P42/nmc-phase Hf0.75Zr0.25O2 whose cation sites are 12.5% Gd and whose O sites are 3.12% vacant, the vacancies compensating the dopant (no applied stress, one SQS realization with cell contents Hf21Zr7Gd4O62) was studied in r2SCAN+rVV10 (remark: the cell is held, and may deform if free; nearer to cubic than to tetragonal), where its average Born effective charge of Gd equals 4.05 e, its average Born effective charge of Hf equals 5.23 e, its average Born effective charge of Zr equals 5.33 e and its average Born effective charge of O equals -2.64 e. Within r2SCAN+rVV10, the tetragonal (P42/nmc) phase of Hf0.5Zr0.5O2 with cation-site Gd on 12.5% of cation sites and anion-site F on 6.25% of anion sites (no applied stress, one SQS realization with cell contents Hf14Zr14Gd4O60F4) is found to have an average Born effective charge of Gd of 4.02 e, an average Born effective charge of Hf of 5.23 e, an average Born effective charge of Zr of 5.35 e, an average Born effective charge of O of -2.63 e and an average Born effective charge of F of -1.56 e.